the reaction Rh(C2H4)2(acac)* → Rh(C2H4)2* + acac* on Rh(111) precovered with 5.7 NH per nm², 1.57 nm² cell, acac: acetylacetonate by RPBE//rev-vdW-DF2 (remark: the barrier may be far too high, as the path may not begin at the reactant's lowest pose; any barrier to entering the layer is left out) -> energy of the transition state relative to the gas-phase reactant 3.06 eV
parallel bilayer GaS sliding from the AbbA BccB to the AbbA CaaC configuration, compressive normal stress of 1 GPa across the layers, letters run bottom to top, capital letters denote anions by rev-vdW-DF2 (remark: not checked against measurements) -> energy of a shear domain wall (Frenkel-Kontorova model) 0.860 eV/nm, energy of a tensile domain wall (Frenkel-Kontorova model) 1.384 eV/nm, width of a tensile domain wall (Frenkel-Kontorova model) 5.52 nm
amorphous In-Ga-Zn oxide (In:Ga:Zn = 2:3:1), In atom (bonded to 5 O; 3.14 Å from the defect) at an O vacancy holding two H (charge 0; as two H on metals; the missing O was bonded to 2 In and 1 Ga; nearest metals Ga at 1.8 Å, In at 2.1 Å, In at 2.5 Å, Ga at 3.0 Å and Zn at 3.0 Å) by LAK on r²SCAN geometries (remark: such values missed their lab check, which had only other elements; a learned potential made the glass) -> quadrupole coupling C_Q of ¹¹⁵In -224 MHz
monoclinic ZrO2 (P21/c), Si on Zr's site next to a vacancy of O, charge 0, at a 3-fold site of O, C1 symmetry by RPBE at r²SCAN's lattice -> mean distance from Si to 2 O neighbours (for the defect's Si) 1.734 Å
amorphous In-Ga-Zn oxide (In:Ga:Zn = 1:4:1), O atom (of a hydroxyl; neighbours Ga at 1.93 Å (which has 4 O), In at 2.21 Å (5 O); H at 0.974 Å; 0.97 Å from the defect) at interstitial H (charge +1; as a hydroxyl; nearest metals Ga at 2.4 Å, Ga at 2.6 Å, In at 2.6 Å, Zn at 2.8 Å and In at 3.3 Å) by r²SCAN with half a core hole (remark: such values missed their lab check; a learned potential made the glass; includes a lasting rearrangement of the glass) -> shift of the onset of the O K-edge absorption (relative to the same atom without the defect) 2.07 eV, shift of the centroid of the O K-edge absorption (relative to the same atom without the defect) 1.27 eV
sublimation 1/2 In2(C4H7O3)2(Me)4(s) → InC6H13O3(g) (C4H7O3 has SMILES COC(=O)C(C)[O-]), molecular crystal, space group P1, 1 formula unit per primitive cell by PBE0-D4//rev-vdW-DF2 (remark: the same calculation in rev-vdW-DF2 missed its lab check on differences between like compounds) -> static sublimation energy (no vibrations) 128.4 kJ/mol, sublimation enthalpy at 298 K 122.6 kJ/mol
C (Fd-3m), Ge on C's site next to S on C's site, charge -1, spin 1/2, about Cs symmetry, nucleus: C with 3 C at 1.50 Å and 1 S at 1.97 Å, with the most spin by r²SCAN on HSE06 geometries -> net spin on the atom (in its Voronoi cell) 0.316 electrons
clean GaAs(110), etch step CH3Cl(g) → CH3 (on 1 As) + Cl (on 1 Ga) (CH3Cl breaking its C-Cl bond), supercell cross-section 1.35 nm² by rev-vdW-DF2//r²SCAN+rVV10 (remark: not checked against measurements) -> activation barrier (from the adsorbed state) 0.61 eV, transition-state energy (relative to the separated reactants) 0.17 eV, reverse barrier 1.50 eV, overall barrier (largest rise from any state to a later one) 0.61 eV
the aqueous oxidation of the Si-Si bond of Si(SiH3)2F-SiH3 (a cluster model of silicon) by H2O2 with F⁻, 3 further explicit waters, etchant at 1 mol/L, its parts already together, multistep oxidation by PBE0-D3(BJ)/SMD//B3LYP-D4 (remark: this method missed its lab check) -> Gibbs energy barrier at 25 °C (largest rise from the reactants or any minimum reached first) 35.6 kJ/mol, log10 of the Eyring rate per bond in s⁻¹ (25 °C, 1 mol/L of preassociated etchant) 6.5
GeSi3 (P-4m2), Ce on Ge's site, an ordered alloy, with chemical potentials relative to the elements of 0 eV for Ce and 0 eV for Ge by r²SCAN with HSE06 band edges (remark: not converged with the cell's size; not checked against measurements) -> formation energy with Fermi level at valence band top (charge +1) 1.99 eV, formation energy with Fermi level at valence band top (charge 0) 2.46 eV, formation energy with Fermi level at valence band top (charge -1) 3.02 eV, formation energy with Fermi level at valence band top (charge -2) 4.52 eV, formation energy with Fermi level in mid gap 2.45 eV
the reaction HCHO* → CH2* + O* on Si/Ti-terminated C54-TiSi2(131) (axes a < b < c) by rev-vdW-DF2 (remark: not checked against measurements) -> reaction energy (each species adsorbed separately) -1.55 eV
bilayer of WSiGeN4 (N-Ge-N-W-N-Si-N from the bottom) on MoSi2N4 in AbBcBbA CbBaBbC stacking, bottom-up stacking notation, uppercase anions, strained into a commensurate 1×1 cell by r²SCAN+rVV10 (remark: not checked against measurements) -> valence band maximum relative to the vacuum above (at Γ) -4.833 eV, share of the valence band maximum on layer 1 from the bottom 96 %, share of the valence band maximum on layer 2 from the bottom 4 %, conduction band minimum relative to the vacuum above (at K) -3.143 eV, share of the conduction band minimum on layer 1 from the bottom 100 %, share of the conduction band minimum on layer 2 from the bottom 0.00 %
w-aluminum nitride, Y–N complex (Y_Al–N_i), charge 0, spin 1/2, about Cs symmetry, nucleus: Al with 5 N at 1.88 to 1.91 Å, 1.9 Å from the atom with the most spin by DD-PBE0 on HSE06 geometries (remark: the isotropic part lacks core polarization) -> isotropic ²⁷Al hyperfine coupling a -11.8 MHz, axial ²⁷Al hyperfine coupling b (A∥ = a + 2b) 0.99 MHz
O-terminated TiN(111) (a full O layer at the next N sites) with H on 1/3 of the O atoms, band of the symmetric Mo-O stretch of O bonded to Mo (one mode per cell) at the reacting site after the step O-H* + MoO2Cl2 → O-MoO2Cl* + HCl, supercell cross-section 0.9 nm² by PBEsol (remark: not checked against measurements; an idealized termination; the product may have lower forms) -> infrared intensity (per cell, field normal to the surface) 38 km/mol
Ru in place of Sc at the Al3Sc(111) / TaN(0001) (WC-type, N-terminated) coincidence interface, one solute per 0.87 nm² of interface, lattice-matched at 1:4 surface cells with a 0° twist, mismatch strain of -1.6% and -1.6% taken up by TaN by r2SCAN (remark: this method missed its lab check; an idealized interface, with no sites tried inside the TaN; the conductor would break within itself first; the fracture surfaces are metastable) -> Rice-Wang change in the work of separation per solute atom (negative if embrittling) (solute on the Al3Sc fracture surface) -0.79 eV, change in the work of separation per area (solute on the Al3Sc fracture surface) -0.15 J/m²
reaction Si3H8* → SiH3SiH2SiH2* + H* on Si-terminated MnP-type RhSi(011) (axes b < a < c) precovered with 4.4 CH2CHCH2 per nm², cell cross-section 1.58 nm^2 by rev-vdW-DF2 (remark: not checked against measurements; a bond is so stretched that an adsorbate may be little more than its pieces; the layer rearranges into a higher form than its reference, and a lower one may exist) -> reaction energy (each species adsorbed separately) -1.40 eV
elementary step Ru(C2H5)(CO)2* + * → Ru(CO)2* + C2H5* on Ru(0001) by harmonic transition-state theory on optB88-vdW//rev-vdW-DF2 (remark: the same calculation in rev-vdW-DF2 missed its lab check on barriers; a ligand is bound by another atom than usual) -> log10 of the backward rate constant in s⁻¹ (300 °C, per site at unit coverages) 8.1
Ru/o-Hf0.5Zr0.5O2/Ru stack in short circuit ((111)-oriented Pca2_1 film, (0001)-oriented metal), 6 cation planes thick, ordered alloy, hcp Ru strained to fit the film, abrupt single-domain model, polarization counted from cubic fluorite, with Mo in place of the metal of the electrode's first plane at its top interface, at the top electrode by r²SCAN+rVV10 (remark: this method missed its lab check; includes any change in the interface's bonding) -> change in the electron barrier on polarization switching (pointing away from the electrode minus toward it) -0.12 eV, effective screening length -0.015 Å
rutile TiO2 with 1 Y for Ti and 1 Cl for O in 16 formula units, lowest arrangement found, stress-free, space group Cm, the ideal rutile cell's axes a ≤ b by PBEsol (remark: the same calculation in r2SCAN+rVV10 missed its lab check; the rutile cell can't hold a distortion that may lower it; the cell is polar, so this may be a frozen ferroelectric's response; undoped rutile TiO2 comes out much too soft) -> soft-mode frequency along a 59 cm-1, soft-mode frequency along b 59 cm-1, soft-mode frequency along c 75 cm-1, soft-mode share of the ionic permittivity along a 0.50, soft-mode share of the ionic permittivity along b 0.50, soft-mode share of the ionic permittivity along c 0.32
Zn_5/hydroxylated α-Al2O3(0001) with 15.3 μ-OH per nm², most stable cluster geometry obtained, surface reaction not included by r²SCAN+rVV10 (remark: this method missed its lab check) -> binding energy per atom against isolated adatoms (positive if bound) 0.33 eV, energy to detach one atom as an isolated adatom 0.35 eV, energy per atom relative to the bulk metal 1.09 eV, binding energy per atom against free atoms (positive if bound) 0.60 eV, energy to split into adsorbed clusters of 3 and 2 atoms 1.15 eV
interstitially incorporated Cs in amorphous La2O3, Fermi level in the centre of the gap by HSE06 on r²SCAN geometries (remark: not checked against measurements; a learned potential made the glass; this method may prefer other sites) -> most stable charge state 1 e
C_2O≡Si• near the interface of SiO2 on 3C-SiC(001), 0.8 Å into the 3C-SiC from interface 1, total charge 0, reaction: Si• + H2 → Si-H + H by HSE06 (remark: one path at one site in one model; may include a change elsewhere in the stack; the reactants have a lower arrangement; this method missed its lab check) -> energy of the initial state relative to the neutral dangling bond alone and H2 in the gas 0.86 eV
borophosphosilicate glass with a 3:2:14 molar ratio of boron to phosphorus to silicon (model composition Si28B6P4O75), reaction P-O + HCl → P-Cl + H-O of one molecule with one P-O bond, at a representative 1.57 Å P–O bond, attacked P coordinated by 4 O, leaving O by 1 P and 1 Si, P–O–Si angle 123° by rev-vdW-DF2 on r²SCAN+rVV10 geometries (remark: the same calculation in r2SCAN+rVV10 missed its lab check on reaction energies; the glass is a bond-switching model) -> reaction energy (from the free gas and the empty glass, negative if favourable) 0.57 eV
α-cristobalite SiO2(101) with 4.9 single silanols per nm², reaction O-AlEt2* + OH → O-AlEt(CH2CH2)* + H2O (hydrogen abstraction by a radical; following O-H* + AlEt3 → O-AlEt2* + C2H6; the grafted Al is bonded to one O and one OH of the surface), 1.63 nm² cell by rev-vdW-DF2//r²SCAN+rVV10 (remark: not checked against measurements; no saddle was found) -> overall barrier (largest rise from any state to a later one, desorption included) 0.47 eV
amorphous ternary oxide containing indium and zinc in a mole ratio of 2 to 1, In atom (bonded to 6 O at 2.11 to 2.55 Å), pristine, quenched model 3 by r2SCAN (remark: such values missed their lab check, which had only other elements; a learned potential made the glass) -> quadrupole coupling C_Q of ¹¹⁵In -212 MHz, field-gradient asymmetry η 0.16
HfSiO4 (I41/amd), Sb migration by the interstitial mechanism, path: the lowest for long-range travel along one line, charge -1 by PBEsol (remark: not checked against measurements) -> migration barrier 0.49 eV
zinc-blende InP (F-43m), N on P's site next to a vacancy of P, charge +3 by r2SCAN -> Bader charge of In (one atom 5.0 Å from the defect's centre) 0.76 e, Bader charge of P (mean over 4 atoms 5.4 Å from the defect's centre) -0.82 e, Bader charge of P (one atom 6.2 Å from the defect's centre) -0.81 e
Ta(110) with 0.8×10¹⁴ Cl/cm² on its terrace, etch step *TaOCl2 + *Cl → TaOCl3(g) (the Ta is an adatom, and takes Cl from the terrace), 1.23 nm^2 surface supercell by r²SCAN+rVV10 (remark: not checked against measurements; a higher saddle may lie on the way) -> activation barrier 0.69 eV, reverse barrier (from the adsorbed products) 0.08 eV, overall barrier (largest rise from any state to a later one, desorption included) 5.44 eV
diamond cubic Si (Fd-3m), Bi on Si's site, charge 0, spin 1/2, about Td symmetry, nucleus: Si with 4 Si at 2.36 Å, 6.67 Å from the atom with the most spin, mean of 4 alike by HSE06 (remark: the cell is far too small for this state) -> net spin on the atom (in its Voronoi cell) 0.004 electrons, net s spin on the atom (in its PAW sphere) 0.001 electrons
4-layer GaSe slab stacked AbbA BaaB AccA CaaC from bottom to top, site order: bottom to top, uppercase = anion by optB86b-vdW (remark: not checked against measurements) -> mean electrostatic potential at layer 2's atoms minus layer 1's (from the bottom) 11.6 mV, mean electrostatic potential at layer 3's atoms minus layer 2's (from the bottom) -24.5 mV, mean electrostatic potential at layer 4's atoms minus layer 3's (from the bottom) -10.6 mV
ZnSe:Li (F-43m, N_Li = 6.9×10²⁰ cm⁻³, 3.12% of Zn sites), periodic neutral impurities, r2SCAN lattice of the undoped host, spin-orbit coupling neglected by HSE06 on r²SCAN geometries (remark: this method missed its lab check) -> rise of the absorption edge 0.312 eV, optical effective mass of the holes 0.686 m_e, unscreened plasma energy 1.18 eV
C substituting for Si at the Σ3 (111)[1-10] symmetric tilt grain boundary in fluorite NiSi2, one solute atom per 0.88 nm² by RPBE (remark: not checked against measurements) -> segregation energy from its most stable form, off the lattice sites beside an empty Si site, in bulk NiSi2 (negative if bound) (most stable site) -0.18 eV